Relaxed structures from a DFT study of N on As's site at the As core of the 90° Shockley partial in BAs (F-43m)

They can include metastable forms and reference structures, such as a clean host or a free molecule. Learned potentials proposed many of the starting structures, and made any amorphous part.

The defect in the dipole's cell (As287B288N), relaxed in r2SCAN:
576
Lattice="16.5858 -16.6472 0.0114 18.557 16.6472 -0.0169 0 0 13.5337" pbc="T T T"
As 17.324 -14.204 0.015
B 19.24 -13.495 0.019
As 19.149 -11.419 0.014
B 15.224 -10.748 0.011
B 21.068 -10.698 0.011
As 9.276 -8.705 0.007
As 15.195 -8.662 0.011
As 21.039 -8.641 0.012
B 17.153 -7.969 0.014
As 17.176 -5.889 0.017
As 22.989 -5.902 0.013
B 7.262 -5.177 0.006
B 13.259 -5.182 0.01
B 19.138 -5.2 0.018
B 24.931 -5.244 0.03
As 24.968 -3.197 0.043
As 13.341 -3.091 0.013
As 19.224 -3.124 0.025
B 3.221 -2.432 0.018
B 15.353 -2.417 0.018
B 21.185 -2.439 0.024
As 21.376 -0.366 0.03
As 15.574 -0.339 0.031
B 17.557 0.348 0.02
B 23.347 0.28 0.006
B 0.988 0.353 0.021
As 23.709 2.336 0.007
As 17.794 2.423 0.018
As 6.491 2.494 0.005
As 12.066 2.557 0.026
B 19.782 3.112 0.019
B 14.002 3.181 0.014
As 14.077 5.235 0.009
As 19.892 5.19 0.012
B 16.023 5.904 0.007
B 21.875 5.867 0.013
As 16.054 7.967 0.002
As 21.909 7.955 0.005
B 23.88 8.642 0.004
B 12.184 8.672 -0.002
B 17.998 8.658 0.001
As 12.167 10.726 0.002
As 17.978 10.732 -0.006
As 23.864 10.743 -0.002
B 19.919 11.429 -0.005
As 19.84 13.509 -0.008
B 26.893 -2.538 0.107
As 2.989 -0.337 0.058
B 6.745 0.395 0.075
As 27.121 -0.525 0.342
B 11.607 0.571 0.3
B 9.952 0.566 0.995
As 29.406 -0.546 1.54
As 9.325 2.546 1.528
B 10.28 -5.133 1.648
As 10.306 -3.01 1.59
B 7.363 5.974 1.646
As 14.389 -14.221 1.69
B 16.322 -13.507 1.701
As 16.227 -11.432 1.701
As 22.037 -11.39 1.693
B 12.244 -10.797 1.697
B 18.165 -10.733 1.704
As 12.23 -8.683 1.694
As 18.132 -8.658 1.704
As 23.93 -8.639 1.682
B 8.291 -7.981 1.701
B 14.204 -7.976 1.704
B 20.073 -7.96 1.705
B 25.874 -7.993 1.698
As 25.873 -5.964 1.708
As 8.292 -5.851 1.692
As 14.226 -5.879 1.708
As 20.092 -5.893 1.709
B 27.802 -5.302 1.742
B 16.207 -5.197 1.711
B 22.04 -5.214 1.707
As 4.248 -3.106 1.711
As 16.292 -3.113 1.719
As 22.107 -3.147 1.715
B 29.692 -2.568 1.68
B 24.055 -2.489 1.732
B 6.206 -2.368 1.725
B 12.386 -2.355 1.687
B 18.277 -2.428 1.717
As 24.191 -0.406 1.723
As 18.459 -0.35 1.725
B 20.437 0.336 1.714
B 33.203 0.339 1.651
B 14.696 0.365 1.737
As 14.901 2.444 1.709
As 20.732 2.406 1.712
As 3.638 2.457 1.703
B 28.848 2.955 1.685
B 16.864 3.123 1.711
B 22.768 3.072 1.712
B 5.519 3.197 1.687
B 11.179 3.31 1.686
As 28.817 5.095 1.683
As 16.968 5.198 1.701
As 22.855 5.157 1.705
As 11.202 5.318 1.692
B 24.863 5.795 1.699
B 13.14 5.947 1.693
B 18.931 5.887 1.702
As 24.882 7.928 1.69
As 13.154 7.99 1.692
As 18.969 7.966 1.695
B 15.091 8.661 1.691
B 20.93 8.656 1.695
As 15.07 10.717 1.683
As 20.914 10.743 1.69
B 16.995 11.421 1.682
B 22.871 11.448 1.691
As 16.917 13.492 1.67
B 18.831 14.199 1.678
As 18.6 16.291 1.674
As 27.789 -3.273 1.772
As 12.731 -0.281 1.773
B 3.967 0.375 1.761
As 26.719 2.27 1.758
As 6.033 -0.266 1.863
B 26.159 0.244 1.948
As 9.849 -0.235 3.028
B 9.406 -2.302 3.291
As 32.276 -0.381 3.329
B 30.251 0.292 3.282
B 8.352 3.281 3.251
As 8.328 5.306 3.317
As 17.324 -14.204 3.393
B 19.239 -13.492 3.401
As 13.274 -11.456 3.387
As 19.146 -11.422 3.396
B 15.229 -10.748 3.392
B 21.068 -10.718 3.392
As 9.278 -8.696 3.392
As 15.198 -8.663 3.394
As 21.034 -8.658 3.394
B 11.246 -7.963 3.382
B 17.155 -7.971 3.396
B 22.967 -7.976 3.382
As 17.178 -5.891 3.4
As 22.971 -5.934 3.395
As 11.256 -5.841 3.368
B 24.912 -5.311 3.397
B 13.249 -5.164 3.4
B 19.138 -5.202 3.401
B 7.312 -5.12 3.393
As 24.923 -3.291 3.409
As 30.64 -3.204 3.381
As 13.309 -3.066 3.412
As 19.222 -3.127 3.406
As 7.301 -2.978 3.388
B 3.204 -2.435 3.392
B 15.337 -2.409 3.416
B 21.183 -2.446 3.408
As 21.343 -0.368 3.407
As 2.968 -0.34 3.403
B 17.552 0.349 3.438
B 23.295 0.293 3.4
B 0.989 0.354 3.373
B 11.79 0.397 3.448
As 17.797 2.425 3.408
As 23.71 2.354 3.43
As 29.961 2.367 3.355
As 12.027 2.488 3.375
As 6.468 2.56 3.393
B 13.976 3.147 3.395
B 19.788 3.112 3.406
B 31.917 3.109 3.362
As 25.841 5.109 3.425
As 14.063 5.218 3.388
As 19.897 5.192 3.396
B 27.835 5.823 3.385
B 16.014 5.891 3.39
B 21.883 5.871 3.395
B 10.251 5.975 3.379
As 10.25 8.001 3.388
As 16.048 7.958 3.383
As 21.918 7.964 3.387
B 12.196 8.645 3.394
B 17.993 8.653 3.384
B 23.897 8.652 3.384
As 12.188 10.677 3.403
As 17.974 10.728 3.375
As 23.893 10.772 3.378
B 14.105 11.387 3.383
B 19.914 11.425 3.377
As 19.831 13.504 3.369
B 15.941 14.181 3.361
B 26.824 -2.598 3.49
As 15.549 -0.331 3.458
B 25.809 2.995 3.46
B 6.925 0.564 3.689
As 26.498 -0.601 3.801
B 8.57 0.557 4.4
As 9.191 2.527 4.93
As 10.293 -3.009 5.04
As 24.236 -0.562 4.984
As 29.487 -0.417 5.021
B 33.235 0.342 5.025
B 7.37 5.962 5.034
As 18.637 16.294 5.049
As 14.39 -14.222 5.074
B 16.324 -13.509 5.085
As 16.227 -11.433 5.086
As 22.035 -11.382 5.092
B 12.276 -10.758 5.08
B 18.165 -10.735 5.089
As 12.249 -8.661 5.075
As 18.129 -8.661 5.089
As 23.934 -8.643 5.071
B 8.29 -7.98 5.087
B 14.216 -7.964 5.085
B 20.07 -7.969 5.087
B 25.873 -7.978 5.09
As 8.292 -5.854 5.082
As 14.236 -5.874 5.086
As 20.086 -5.905 5.093
As 25.874 -5.947 5.1
B 27.814 -5.306 5.108
B 16.216 -5.195 5.092
B 22.029 -5.237 5.089
B 10.275 -5.132 5.065
As 27.802 -3.28 5.129
As 22.084 -3.186 5.099
As 4.228 -3.123 5.077
As 16.306 -3.114 5.098
B 24.023 -2.576 5.096
B 29.667 -2.511 5.063
B 6.165 -2.371 5.077
B 18.292 -2.426 5.101
B 12.338 -2.35 5.125
As 18.501 -0.35 5.118
B 20.486 0.34 5.115
B 3.846 0.371 5.112
As 26.986 2.33 5.145
As 14.884 2.444 5.098
As 20.737 2.413 5.103
As 3.634 2.464 5.083
B 16.858 3.12 5.095
B 22.758 3.084 5.106
B 28.953 3.073 5.078
B 5.522 3.216 5.089
B 11.129 3.183 5.064
As 11.175 5.245 5.067
As 16.965 5.197 5.085
As 22.853 5.169 5.094
As 28.875 5.161 5.073
B 24.853 5.831 5.102
B 13.122 5.908 5.082
B 18.93 5.884 5.085
As 24.877 7.946 5.085
As 13.146 7.96 5.084
As 18.968 7.963 5.077
B 15.088 8.64 5.074
B 20.928 8.652 5.077
As 15.076 10.696 5.065
As 20.909 10.737 5.069
B 16.998 11.416 5.065
B 22.863 11.437 5.068
As 16.93 13.491 5.052
B 18.845 14.199 5.06
As 5.798 -0.285 5.166
As 12.497 -0.257 5.249
B 14.575 0.372 5.16
B 27.537 0.294 5.29
As 8.675 -0.264 6.404
As 30.655 -3.223 6.737
B 9.141 -2.331 6.665
As 32.365 -0.377 6.723
B 30.423 0.295 6.681
B 8.347 3.262 6.663
As 8.32 5.294 6.722
B 14.112 11.376 6.749
B 15.954 14.177 6.739
As 17.328 -14.203 6.78
B 19.242 -13.494 6.785
As 13.283 -11.448 6.775
As 19.151 -11.418 6.782
B 15.234 -10.741 6.78
B 21.069 -10.697 6.779
As 9.282 -8.693 6.779
As 15.201 -8.656 6.779
As 21.041 -8.64 6.78
B 11.253 -7.972 6.765
B 17.158 -7.965 6.782
B 22.978 -7.952 6.767
As 11.271 -5.861 6.75
As 17.181 -5.885 6.786
As 22.991 -5.902 6.782
B 7.262 -5.176 6.773
B 13.262 -5.178 6.778
B 19.144 -5.198 6.787
B 24.938 -5.244 6.794
As 24.976 -3.194 6.813
As 7.193 -3.08 6.766
As 13.344 -3.088 6.782
As 19.231 -3.121 6.794
B 26.932 -2.586 6.835
B 3.222 -2.432 6.784
B 15.357 -2.415 6.788
B 21.203 -2.446 6.793
As 21.463 -0.377 6.778
As 2.993 -0.336 6.824
As 15.58 -0.337 6.804
B 17.569 0.348 6.798
B 23.532 0.292 6.789
B 0.997 0.354 6.787
B 6.742 0.395 6.842
As 17.798 2.424 6.788
As 23.766 2.355 6.772
As 29.996 2.364 6.765
As 6.489 2.493 6.772
As 12.064 2.557 6.794
B 25.844 2.95 6.815
B 19.787 3.111 6.791
B 31.936 3.12 6.763
B 14 3.181 6.783
As 25.858 5.095 6.789
As 14.077 5.235 6.778
As 19.893 5.19 6.781
B 27.841 5.827 6.766
B 16.022 5.903 6.775
B 21.876 5.868 6.782
B 10.249 5.96 6.757
As 10.249 7.996 6.766
As 16.055 7.965 6.769
As 21.909 7.957 6.773
B 23.879 8.648 6.772
B 12.192 8.651 6.779
B 17.998 8.658 6.767
As 12.183 10.693 6.791
As 17.98 10.732 6.76
As 23.863 10.747 6.764
B 19.921 11.43 6.762
As 19.842 13.509 6.758
As 27.225 -0.594 7.128
B 11.604 0.571 7.069
B 9.949 0.566 7.763
As 29.514 -0.559 8.278
As 9.324 2.546 8.297
B 10.281 -5.13 8.416
As 10.306 -3.009 8.357
B 29.727 -2.581 8.431
B 33.244 0.342 8.429
B 7.365 5.983 8.415
B 17 11.417 8.45
As 16.925 13.487 8.438
B 18.838 14.198 8.446
As 18.625 16.292 8.448
As 14.41 -14.219 8.462
B 16.336 -13.502 8.471
As 16.234 -11.427 8.47
As 22.04 -11.385 8.462
B 12.252 -10.793 8.467
B 18.171 -10.728 8.472
As 12.234 -8.679 8.462
As 18.137 -8.653 8.473
As 23.935 -8.627 8.453
B 8.291 -7.973 8.47
B 14.208 -7.973 8.472
B 20.079 -7.953 8.473
B 25.876 -7.971 8.471
As 14.23 -5.876 8.476
As 20.102 -5.887 8.479
As 25.878 -5.933 8.486
As 8.293 -5.846 8.46
B 27.809 -5.284 8.512
B 16.212 -5.194 8.479
B 22.05 -5.202 8.476
As 27.814 -3.247 8.546
As 4.247 -3.105 8.479
As 16.301 -3.11 8.487
As 22.126 -3.139 8.487
B 24.07 -2.474 8.503
B 6.205 -2.367 8.492
B 12.386 -2.355 8.454
B 18.292 -2.425 8.487
As 18.506 -0.351 8.487
As 12.73 -0.28 8.54
B 20.522 0.334 8.486
B 3.967 0.377 8.53
B 14.694 0.365 8.504
As 14.901 2.444 8.476
As 20.755 2.406 8.476
As 3.64 2.46 8.471
B 28.874 2.959 8.465
B 16.864 3.124 8.478
B 22.787 3.065 8.481
B 5.52 3.201 8.455
B 11.178 3.31 8.455
As 28.829 5.1 8.455
As 16.967 5.199 8.469
As 22.862 5.158 8.469
As 11.202 5.317 8.463
B 24.861 5.827 8.474
B 13.142 5.943 8.467
B 18.93 5.888 8.469
As 24.879 7.946 8.46
As 13.157 7.984 8.471
As 18.969 7.966 8.462
B 15.094 8.657 8.459
B 20.929 8.658 8.462
As 15.076 10.712 8.452
As 20.914 10.744 8.457
B 22.87 11.451 8.458
As 24.322 -0.423 8.555
As 6.033 -0.265 8.631
As 26.77 2.22 8.563
B 26.344 0.062 8.874
As 9.847 -0.235 9.795
B 30.282 0.284 10.04
B 8.352 3.285 10.019
B 11.245 -7.963 10.149
As 11.257 -5.841 10.135
As 30.649 -3.213 10.149
B 9.405 -2.301 10.058
N 26.923 -0.654 10.112
As 32.297 -0.386 10.088
As 29.983 2.357 10.122
As 12.027 2.486 10.142
B 31.93 3.107 10.13
As 8.329 5.311 10.085
B 27.832 5.822 10.149
B 10.251 5.982 10.146
As 17.975 10.728 10.144
As 23.891 10.777 10.147
B 14.109 11.384 10.147
B 19.914 11.425 10.145
As 19.831 13.504 10.14
B 15.948 14.178 10.127
As 17.33 -14.201 10.164
B 19.244 -13.487 10.17
As 13.277 -11.46 10.155
As 19.152 -11.414 10.164
B 15.23 -10.747 10.16
B 21.076 -10.704 10.16
As 9.279 -8.696 10.159
As 15.2 -8.663 10.161
As 21.048 -8.638 10.162
B 17.158 -7.967 10.164
B 22.985 -7.938 10.151
As 17.183 -5.887 10.167
As 23.004 -5.88 10.167
B 13.25 -5.164 10.167
B 19.145 -5.195 10.17
B 24.953 -5.202 10.172
B 7.312 -5.118 10.161
As 13.31 -3.065 10.178
As 19.24 -3.12 10.176
As 24.998 -3.133 10.195
As 7.3 -2.977 10.156
B 3.204 -2.434 10.162
B 15.339 -2.409 10.18
B 21.207 -2.434 10.183
B 26.891 -2.23 10.179
As 21.428 -0.363 10.195
As 2.972 -0.339 10.176
As 15.557 -0.332 10.216
B 17.565 0.349 10.191
B 0.996 0.356 10.15
B 11.788 0.397 10.215
As 17.801 2.424 10.169
As 23.731 2.355 10.196
As 6.469 2.562 10.161
B 25.804 3.012 10.199
B 13.976 3.146 10.163
B 19.792 3.11 10.165
As 25.84 5.117 10.175
As 14.064 5.215 10.158
As 19.897 5.191 10.159
B 16.015 5.891 10.158
B 21.882 5.87 10.158
As 10.25 8.011 10.157
As 16.049 7.958 10.152
As 21.918 7.965 10.152
B 12.193 8.66 10.165
B 17.994 8.653 10.152
B 23.894 8.661 10.152
As 12.183 10.7 10.177
B 23.42 0.285 10.25
B 6.925 0.566 10.458
B 27.444 0.11 11.22
B 8.57 0.558 11.167
As 29.418 -0.458 11.725
As 9.191 2.528 11.696
As 14.387 -14.224 11.844
B 12.259 -10.781 11.844
As 12.24 -8.675 11.84
As 23.939 -8.629 11.836
As 8.291 -5.855 11.849
B 10.274 -5.133 11.832
As 4.228 -3.122 11.847
As 10.293 -3.01 11.807
B 29.676 -2.516 11.822
B 6.165 -2.37 11.846
B 33.218 0.339 11.8
As 26.934 2.19 11.771
B 28.909 3.009 11.818
B 11.13 3.184 11.829
As 28.851 5.12 11.831
As 11.176 5.246 11.832
B 13.121 5.911 11.848
B 7.372 5.971 11.8
As 24.875 7.946 11.848
As 13.144 7.966 11.849
As 18.968 7.962 11.844
B 15.087 8.643 11.842
B 20.928 8.651 11.844
As 15.073 10.7 11.835
As 20.91 10.737 11.837
B 16.996 11.417 11.834
B 22.863 11.438 11.837
As 16.923 13.491 11.826
B 18.84 14.199 11.831
As 18.627 16.293 11.821
B 16.322 -13.51 11.855
As 16.227 -11.433 11.854
As 22.037 -11.377 11.859
B 18.165 -10.733 11.856
As 18.133 -8.658 11.856
B 8.288 -7.981 11.852
B 14.21 -7.972 11.851
B 20.074 -7.959 11.854
B 25.875 -7.955 11.852
As 14.233 -5.879 11.852
As 20.096 -5.894 11.86
As 25.873 -5.914 11.862
B 16.213 -5.197 11.857
B 22.039 -5.207 11.86
B 27.788 -5.219 11.851
As 22.12 -3.152 11.875
As 16.305 -3.116 11.862
As 27.766 -3.149 11.868
B 24.049 -2.472 11.892
B 12.338 -2.35 11.89
B 18.291 -2.426 11.864
As 24.387 -0.454 11.944
As 5.799 -0.284 11.936
As 18.498 -0.35 11.87
B 20.475 0.34 11.869
B 3.847 0.373 11.883
B 14.577 0.371 11.92
As 14.886 2.442 11.863
As 20.733 2.412 11.862
As 3.636 2.466 11.852
B 16.859 3.119 11.857
B 22.75 3.085 11.864
B 5.524 3.221 11.857
As 16.966 5.197 11.851
As 22.849 5.168 11.855
B 24.849 5.832 11.855
B 18.93 5.883 11.85
As 12.498 -0.259 12.012
As 8.676 -0.264 13.171
B 9.142 -2.331 13.432
B 30.316 0.278 13.436
B 8.348 3.263 13.428
As 13.269 -11.46 13.539
B 11.247 -7.98 13.53
B 22.975 -7.952 13.532
As 11.268 -5.866 13.515
As 30.634 -3.214 13.513
As 7.194 -3.081 13.533
As 32.297 -0.378 13.477
As 29.952 2.345 13.518
B 25.803 2.898 13.52
B 31.907 3.106 13.523
As 25.848 5.062 13.518
As 8.321 5.295 13.485
B 27.828 5.807 13.523
B 10.25 5.962 13.518
As 10.248 7.998 13.524
B 14.103 11.386 13.516
B 15.935 14.182 13.509
